## ordered Ta2W2.5Mo0.5 (No. 123)
PET-MAD-S 1.6 (machine-learned potential) results
formation energy: -0.07 eV per atom

## Ta4FeP (No. 124), substitutional Pt impurity at the Fe site, 1 out of 4
DFT-LDA results
density of states within about 0.4 eV of the Fermi level: 0.831 states/eV per atom

## La2PtAuZn4 (No. 38), substitutional Co impurity at the Pt site, 1 out of 4
r2SCAN meta-GGA results
density of states within about 0.4 eV of the Fermi level: 0.516 states/eV per atom

## AgBi2O3F (P21/m), (010) surface, 8.9 Å film
r2SCAN meta-GGA results
ionization potential: 5.06 eV